First-principles data

With harmonic transition-state theory on rev-vdW-DF2, we obtain for splitting of Ru(PF$_2$)(PF$_3$)$_2$* into co-products Ru(PF$_2$)(PF$_3$)* and PF$_3$* on the (0001) face of ruthenium (remark: this method missed its lab check on barriers; an earlier saddle may be higher) a log₁₀ of the forward rate constant k$_f$ (s⁻¹) at 200 °C of 8.9, a log₁₀ of the forward rate constant k$_f$ (s⁻¹) at 300 °C of 9.5, a log₁₀ of the forward rate constant k$_f$ (s⁻¹) at 400 °C of 10.0 and a log10 of the site-normalized backward rate constant in s⁻¹ at unit coverages, 300 °C of 7.3.

Calculations on the bimolecular surface reaction of MoO$_2$Cl$_2$ and BH$_2$ adsorbates to MoO$_2$Cl and BH$_2$Cl adsorbates on the (321) face of molybdenum with harmonic transition-state theory on optB88-vdW//rev-vdW-DF2 (remark: the same calculation in rev-vdW-DF2 missed its lab check on barriers; only an estimate, as no saddle converged; further bonds break past the saddle) yield a log10 of the forward rate coefficient in s⁻¹ per surface site at 200 °C, for unit coverages of the reactants of -3.8, a log10 of the forward rate coefficient in s⁻¹ per surface site at 300 °C, for unit coverages of the reactants of -0.9, a log10 of the forward rate coefficient in s⁻¹ per surface site at 400 °C, for unit coverages of the reactants of 1.1 and a log10 of the site-normalized backward rate constant in s⁻¹ at unit coverages, 300 °C of 6.9.